Task: estimate the HSE06 on r²SCAN geometries result for an O atom (bonded to 3 In and 1 Zn at 2.07 to 2.25 Å) in a-InGaZnO (In:Ga:Zn = 3:1:2) (defect-free, melt-quenched sample 5) (remark: such values missed their lab check; a learned potential made the glass).
Answer: quadrupole coupling C_Q of ¹⁷O -1.94 MHz